Calculated properties

At the transition-state theory on optB88-vdW//r²SCAN+rVV10 level, the reaction O-[C5H13O2Si]* + HfCp2Me2 → O-Hf(C5H5)2Me* + [C5H13O2Si]Me (HfCp2Me2 = bis(cyclopentadienyl)dimethylhafnium) at a full inhibitor layer of trimethoxy(propyl)silane (bound by Si(nPr)(OMe)3 + H* → SiC5H13O2* + CH4O; 2.8 per nm²) on a-SiO₂ (4.1 OH/nm²) (1.45 nm² supercell, gas pressure 10 Pa) (remark: not checked against measurements; from a constrained structure, not a true saddle; one patch of a glass that a learned potential made; the slab has a lower form; with estimated vibrations) shows a Arrhenius activation energy of the reaction from the adsorbed state (250 °C) of 3.26 eV, a log10 of the rate constant of the reaction from the adsorbed state in s⁻¹ (250 °C) of -19.4 and a log10 of the reaction probability per collision (250 °C) of -30.3.